First-principles data

Q: What does r²SCAN+rVV10 give for a surface Ru atom (bonded to O and 9 Ru, and to 2 C and W of the adsorbate; 0.9 Å below the adsorbate-free surface's top heavy atom) beside reacted W(CO)6 (split into C5O5W (on Ru) and CO (on Ru)) on Ru(0001) surface with a 1/4 ML p(2×2) oxygen adlayer in hcp hollow sites (coverage 0.99 per nm²) (remark: other products may be lower)?
A: The bond length Ru-O is 2.04 Å, the shortest bond length Ru-Ru is 2.64 Å, the longest bond length Ru-Ru is 2.83 Å, the bond length Ru-C (to the adsorbate) is 2.30 Å and the bond length Ru-W (to the adsorbate) is 2.84 Å.